Simulation summary

Calculations on WMoN2 in Pmc21 (+3% biaxial strain in the (100) plane) with GGA-PBEsol yield a volume of 10.3 Å³/atom. With PET-OMat-S (machine-learned potential), we obtain for Sc2InN3 in Immm (remark: without LO-TO splitting) a top optical phonon of 533 cm-1.